compound & space group & system & method & elastic strain energy [meV/atom] & shear stress [GPa] \\
\hline
B2FeNi & Pmc2_1 & [001], [010] shear strain component = +0.75% & DFT (PBEsol) & 0.209 & 1.173 \\